First-principles data

| crystal | symmetry | case | functional | remark | result |
|---|---|---|---|---|---|
| transition state of the gas-phase ligand exchange Ni(Me-amd)2 + SiH2Cl2 → Ni(Me-amd)Cl + SiH2ClN(C(CH3)(NCH3))(CH3) | - | triplet path, step 2 of 2; Me-amd: N,N'-dimethylacetamidinate | ωB97X-D3(BJ) | - | silicon–nitrogen distance for the bond that the reaction forms 1.91 Å; Mayer bond order of the Si–N bond formed in the reaction 0.69 |
| Al(CH3)3(ads) → Al(CH3)2(ads) + CH3(ads) on RhAl(110) (Al/Rh termination, Al precoverage 15.8 nm⁻²) | - | A = 1.01 nm² | rev-vdW-DF2 | this method missed its lab check on clean surfaces' barriers; the surface itself rearranges; the clean surface's value is doubtful | transition-state energy relative to that on the clean surface, both referenced to the gas phase 0.43 eV |
| HfZrO4 | Pc | Al on Zr's site next to N on O's site, polar orthorhombic phase, Hf and Zr in alternate (001) planes, charge +3, spin 1/2, on the O site with 1 Hf and 2 Zr at a mean 2.11 Å, about C1 symmetry, nucleus: Hf with 7 O at 2.10 to 2.25 Å, 3.17 Å from the atom with the most spin | DD-PBE0 on HSE06 geometries | - | Voronoi spin population of the atom 0.005 electrons |
| tungsten diselenide | - | Se primary knock-on atom (PKA), 2H, bonded to 3 W, 150 atoms at 0 K, r2SCAN+rVV10 lattice, kick [0.8 -1 0.2 -0.14], 60° off bond, 1.5 Å impact parameter with the Se atom 3.0 Å ahead | r²SCAN molecular dynamics | - | maximum displacement of the primary knock-on atom after a recoil of 6.91 eV 1.49 Å; maximum displacement of the primary knock-on atom after a recoil of 9.95 eV 2.89 Å; maximum displacement of the primary knock-on atom after a recoil of 11.9 eV 3.29 Å; maximum displacement of the primary knock-on atom after a recoil of 14.3 eV 3.68 Å; maximum displacement of the primary knock-on atom after a recoil of 17.2 eV 5.92 Å |
| reaction Rh(acac)(cod)* → Rh(cyclo[CH2CH2CHCHCH2CHCHCH])(acac)* + H* on Rh(111) precovered with 7.6 O per nm² | - | 1.57 nm² cell, acac: acetylacetonate, cod: 1,5-cyclooctadiene | harmonic transition-state theory on rev-vdW-DF2 | this method missed its lab check on clean surfaces' barriers; the layer rearranges into a higher form than its reference, and a lower one may exist; the layer has a lower arrangement that the search missed; the search may have missed a lower arrangement of the layer; may be too fast, as any rise to the separated fragments isn't counted | base-10 logarithm of the forward reaction rate constant in s⁻¹ at 200 °C -3.5; base-10 logarithm of the forward reaction rate constant in s⁻¹ at 300 °C -0.6; base-10 logarithm of the forward reaction rate constant in s⁻¹ at 400 °C 1.4 |
| ferroelectric orthorhombic hafnium oxide | - | yttrium–fluorine complex (Y_Hf–F_O), net charge +1, electron spin 1/2, host O site with 3 bonds to Hf averaging 2.10 Å, symmetry close to C1 | r²SCAN on HSE06 geometries | the electron may be partly the host's own | total fluorine spin population 0.00 electrons; total hafnium spin population -0.04 electrons; total oxygen spin population 1.04 electrons; total yttrium spin population 0.00 electrons |
| diffusion of the Ti self-interstitial along the coincidence interface of C54 TiSi2(001) with N-terminated wurtzite AlN(000-1) | - | lattice-matched with 4:9 surface cells at a relative rotation of 0.1°, AlN lattice strained 2.5% and 1.9%, lattice parameters ordered a < b < c | r2SCAN meta-GGA | this method missed its lab check; an idealized interface; the defect's lowest form includes an antisite, and might come apart; a path might leave an antisite behind | migration barrier along the easiest direction, referenced to bulk 0.54 eV; migration barrier in the easiest direction minus the bulk's, plus the segregation energy -2.62 eV |
| BOC(CF3)(CHC(CF3)(O))* → hfac* + B* on the Ir(100) surface | - | hfac: hexafluoroacetylacetonate | rev-vdW-DF2 | not checked against measurements | ΔrE for separately adsorbed species -0.03 eV |